Computed values

- HfZrO4 (Pc), strontium–lanthanum complex (SrHf–LaZr), polar orthorhombic phase, Hf and Zr in alternate (001) planes, charge 0, spin 1/2, about C1 symmetry, nucleus: Hf with 7 O at 2.06 to 2.23 Å, 3.19 Å from the atom with the most spin: HSE (remark: the defect's images may have set the spin's place; the isotropic part lacks core polarization) isotropic hyperfine coupling constant of ¹⁷⁷Hf -9.79 MHz, axial part (A∥ − A_iso)/2 of the ¹⁷⁷Hf hyperfine tensor -0.41 MHz
- fourth transition state in the aqueous cleavage of the Si-O bond of Si(OSi(OH)3)F2-OSi(OH)3 (a cluster model of SiO2) by acid hydrolysis with H3O⁺, 3 further explicit waters, etchant at 1 mol/L, associative path; at this point: Si-O breaks: ωB97M-V/SMD//B3LYP-D4 Si-O WBO (bond to leaving group) 0.21, IAO-derived charge of the silicon center 2.03 e, charge of the departing O atom in the intrinsic atomic orbital basis -0.87 e
- a single Pd adatom on bare anatase TiO2(101): transition-state theory on HSE06//r²SCAN+rVV10 with r²SCAN+rVV10's prefactor (remark: the same calculation in r2SCAN+rVV10 missed its lab check on barriers; only a scale, as the barrier is under 3 kT) jump rate per path in the next-easiest direction after the easiest at 25 °C 4.5e+12 s⁻¹, jump rate per path in the next-easiest direction after the easiest at 100 °C 5.2e+12 s⁻¹, jump rate per path in the next-easiest direction after the easiest at 250 °C 6.2e+12 s⁻¹, jump rate per path in the next-easiest direction after the easiest at 400 °C 6.8e+12 s⁻¹
- HCOOH* dissociating to HCO* + OH* on Mo(321) carrying 1.2 preadsorbed ethylbenzene per square nanometre, 1.67 nm² cell, PhEt: ethylbenzene: RPBE//rev-vdW-DF2 activation barrier relative to the adsorbed reactant 0.40 eV, Ea of the reverse step, with the products adsorbed apart as the reference 2.13 eV
- gaseous SeCl(OSiMe3), name: chloro(trimethylsiloxo)selenium: ωB97X-D3(BJ) net Hirshfeld charge on the Se atom 0.21 e, net Hirshfeld charge on the Cl atom -0.11 e, Hirshfeld fragment charge of the OTMS group -0.11 e
- cluster of 2 Sb atoms on Ru(0001) precovered with 0.25 ML of O at hcp sites in a (2×2) pattern, most stable structure that is 3D or stands on the surface: r²SCAN+rVV10 (remark: the slab's magnetism may be an artefact) minimum Sb-Sb interatomic distance in the cluster 2.63 angstrom, minimum distance to surface Ru atoms 2.63 angstrom, Q_Bader of the cluster 0.25 e, Hirshfeld-partitioned net spin moment on the supported cluster 1.2 μB, adhesion energy relative to the free cluster frozen in its supported geometry (positive = bound) 2.30 eV
- silicon (001) (clean, 2x1 reconstruction), band of the rock of GeH2 bonded to Ge (mixed with the rock of GeH2 bonded to two Ge; one mode per cell) at the reacting site after the step Ge2H6(g) → Ge2H5* + H* (at neighbouring atoms of two dimers in one row (bare Si and bare Ge)), 2.4 nm² supercell: r²SCAN+rVV10 (remark: the product may have lower forms) weight of the assigned motion in the band 50 %
- oxidation of SiF3-H at the Si-H bond by aqueous H2O2 in the presence of NH3, 3 extra explicit H2O, preassociated etchant at 1 mol/L, multistep oxidation: ωB97M-V/SMD//B3LYP-D4 (remark: this method missed its lab check; probably too high, as this functional overestimates saddles with a long O-O bond) Gibbs energy of the third transition state relative to the separated reactants (H-O forms, Si-H breaks, O-O breaks and H transfer, 25 °C) 52.6 kJ/mol
- InGaZnO4 (P2/m), oxygen–oxygen complex (O_i–O_i), cation-ordered cell, M = 1 μB at charge -1, M = 0 μB at charge -2: HISS (remark: one charge is never the lowest (negative U); the pair isn't bound at some charges; such values missed their lab check) vertical defect-to-conduction-band transition energy, initial charge -2 2.84 eV, Eem^vert (h⁺ capture, initial q = -2) 1.20 eV, vertical hole photoionization energy of the defect in charge state -1 4.04 eV
- IrAl (Pm-3m), magnesium substituting for iridium (MgIr): RPBE on r²SCAN geometries (remark: not checked against measurements) solution energy of Mg relative to bulk Mg and bulk Ir 1.84 eV
- monoclinic HfO2 (P21/c), tin–barium complex (SnHf–BaHf), lowest-energy configuration for each charge state: HSE (remark: not checked against measurements) relaxation volume for q = -1, EF at the VBM 19.5 Å^3, relaxation volume ΔV_rel of the -1 charge state, Fermi energy at the conduction band edge 19.5 Å^3
- adsorbate-free W (110) facet, C atom (bonded to N and 2 C, and to W of the surface; C-N 1.41 Å, C-C 1.42 to 1.45 Å, C-surface W 2.20 Å) of intact adsorbed benzotriazole, coverage = 0.88/nm2: r²SCAN ΔSCF on r²SCAN+rVV10 geometries (remark: not checked against measurements) core-level C 1s binding-energy shift (relative to C bonded to N and 2 C in gaseous benzotriazole, 1.38, 1.40 and 1.41 Å from its heavy neighbours, after adding the adsorbate-free surface's work function) -0.82 eV, initial-state part of the C 1s shift (relative to C bonded to N and 2 C in gaseous benzotriazole, 1.38, 1.40 and 1.41 Å from its heavy neighbours, after adding the adsorbate-free surface's work function) 2.12 eV, final-state (screening) part of the C 1s shift (relative to C bonded to N and 2 C in gaseous benzotriazole, 1.38, 1.40 and 1.41 Å from its heavy neighbours, after adding the adsorbate-free surface's work function) -2.94 eV
- AlN (P63mc), Ti substituting for Al at a mixed (a+c) threading dislocation, Burgers vector b = 1/3⟨11-23⟩, ξ ∥ [0001], glide plane (1-100), most stable core structure found, defect spacing of 10.0 Å along the dislocation line: r²SCAN shortest interatomic distance to Ti at the core in charge state +1 1.78 angstrom, Loewdin partial charge of the titanium atom at the dislocation core, for overall defect charge +1 1.26 e, lowest-energy site to core center distance (q = +1) 4.0 angstrom, Voronoi excess volume, before segregation, of its most favourable core site at charge +1 6.3 %
- aqueous reaction HfF3-OSi(OH)3 + H3PO4 (Hf–O cleavage, Hf silicate cluster model), microsolvated by 3 extra waters, 1 mol/L etchant, metal binds the entering ligand first: PBE0-D3(BJ)/SMD//B3LYP-D4 (remark: this method missed its lab check; includes the metal's uptake of water; the metal may hold too few waters; forms with a further bridge, which can be much lower, were left out) ΔG(isolated reactants → Hf–O cleavage TS4) at 25 °C -46.7 kJ mol⁻¹
- NbSi2 (P6222), interstitial B, most stable site, B next to 4 Si and 4 Nb, B taken from α-rhombohedral B: r²SCAN (remark: not checked against measurements) heat of solution without zero-point correction 0.94 eV
- the reaction HCOOH* → COOH* + H* on Rh(111) precovered with 1.3 acac per nm², 1.57 nm² cell, acac: acetylacetonate: optB88-vdW//rev-vdW-DF2 (remark: the same calculation in rev-vdW-DF2 missed its lab check on clean surfaces' barriers; the clean surface's value is doubtful; the clean surface's cell may differ in width) transition-state energy relative to that on the clean surface, both referenced to the gas phase -0.02 eV